DFT results

| crystal | symmetry | functional | magnetic moment [μB per atom] |
|---|---|---|---|
| Ba3Cu2RuO9 | P-3m1 | r2SCAN meta-GGA | 0.12 |
| Ti4VMn5 | P4/mmm | r2SCAN meta-GGA | 0.38 |
| V5WRu4 | P4/mmm | r2SCAN meta-GGA | 0.24 |
| Pb2Cu2Cl7 | C2/m | r2SCAN+rVV10 | 0.09 |
| TlFeBr4 | I41/amd | r2SCAN+U+rVV10 | 0.00 |
| Mn4Co8Ga3Ge | R-3m | r2SCAN meta-GGA | 1.13 |
| VRhPd | I4mm | r2SCAN meta-GGA | 0.00 |
| β-LaNi5H7 | - | r2SCAN meta-GGA | 0.00 |
| BiCoFeO5 | Pbam | r2SCAN+U | 0.00 |
| Ag2Cu2Cl5 | P21/m | r2SCAN+rVV10 | 0.00 |
| Ga2PaCl8 | C2/m | r2SCAN+rVV10 | 0.09 |
| Rh3Pt5 | I-4m2 | r2SCAN meta-GGA | 0.43 |